Crystal, Space group, System, Method, Result, lab value
ZrZn3, P63/mmc, -, DFT (PBEsol), shear modulus 45 GPa; Young's modulus 119 GPa, -
La4Ga6O15, Ima2, -, r2SCAN meta-GGA, density 5.94 g/cm³; energy above competing phases 12 meV/atom; cohesive energy 5.79 eV/atom, -
Ca2AgNi2V2O8(AsO4), I41/acd, -, r²SCAN+U, volume 12 Å³/atom, -
Sc₂BiS (scandium bismuth sulfide), "R3̄m, No. 166", -, r2SCAN meta-GGA, magnetic moment 0.0 μB/atom, -
Hf₅Ge₃C, "P6₃/mcm, No. 193", -, r2SCAN meta-GGA, formation energy -0.9 eV/atom, -
A15 Mo3Ge, Pm-3n, (100) surface, r2SCAN meta-GGA, work function 4.3 eV, -
intermetallic Zr₈Re, "C2/m, No. 12", -, r2SCAN meta-GGA, density 7.59 g/cm³; energy above competing phases 24 meV/atom; cohesive energy 5.92 eV/atom; states at Fermi level 0.94 per eV per atom, -
TiCu2, P6/mmm, -, optB86b-vdW, volume 13 Å³/atom, -
Zn₂In₂RhVO₉, "C2/m, No. 12", -, HSE06 hybrid DFT, magnetic moment 0.0 μB/atom, -
NiWSe₂Cl₂, "P3m1, No. 156", "temperature: 300, mass of: Ni, mass: 140.0", "Boltzmann equation in r²SCAN+rVV10, with Ni's mass set to 140", "mean width of the phonons, as a share of their frequency, at 300 K by the Boltzmann equation in r2SCAN, with one element's mass changed 0.75 %; share of the lattice thermal conductivity that is tunnelling between modes at 300 K by the Boltzmann equation in r2SCAN, with one element's mass changed 0.45 %; share of the heat-carrying phonons' scattering that is by four-phonon collisions at 300 K by the Boltzmann equation in r2SCAN, with one element's mass changed 4.1 %; free path beyond which half of the heat is carried at 300 K by the Boltzmann equation in r2SCAN, with one element's mass changed 80.7 nm", -
LiRu₇N (lithium ruthenium nitride), "Imm2, No. 44", without spin polarization, r2SCAN meta-GGA, formation energy -0.1 eV/atom, -
lanthanum gallium garnet (La₃Ga₅O₁₂), "Ia3̄d, No. 230", -, HSE06 hybrid DFT, calculated band gap 4.8 eV, -
RuBe3, Pmmn, (102) surface, r2SCAN meta-GGA, work function 4.7 eV, -
La3AlO6, Cmc21, -, r2SCAN meta-GGA, lattice thermal conductivity in its best direction at 300 K by the Boltzmann equation in r2SCAN 4.10 W/(m K), -
potassium fluoride (KF), "Fm3̄m, No. 225", -, r2SCAN meta-GGA, shear modulus 18 GPa; Young's modulus 47 GPa, "shear modulus = 16.7 GPa (rock salt, 295 K, Hill average of single-crystal constants, ultrasonic pulse), Young's modulus = 42.58 GPa (NaCl structure, polycrystal, 298 K, Voigt-Reuss-Hill average of single-crystal constants, from single-crystal elastic constants)"
CaHgSi, F-43m, (110) surface, r2SCAN meta-GGA, work function 3.4 eV, -
Fe3As, Cmcm, -, r2SCAN meta-GGA, volume 13 Å³/atom, -
Mn₂FeB₄ (manganese iron boride), "Immm, No. 71", (101) face, r2SCAN meta-GGA, work function 4.8 eV, -
Li₂MgTi₄Pt₄In₄, "P4̄2m, No. 111", -, r2SCAN meta-GGA, volume 17 Å³/atom, -
NaMnF3, Pnma, (001) surface, r²SCAN+U, surface energy 0.6 J/m2, -
ordered Ga₀.₅Al₀.₅Sb, "P3m1, No. 156", -, r²SCAN+rVV10, density 4.90 g/cm³; energy above competing phases 0 meV/atom; cohesive energy 3.30 eV/atom, -
Ge3SiO8, Cmmm, -, HSE06 hybrid DFT, calculated least direct gap 4.44 eV; calculated band gap with spin-orbit coupling 4.44 eV, -
Ca₃YSi₄ (calcium yttrium silicide), "Pmm2, No. 25", -, r2SCAN meta-GGA, formation energy -0.7 eV/atom, -
fluorite-type AuGa₂ (111) surface, -, -, r2SCAN meta-GGA, work function 4.4 eV, -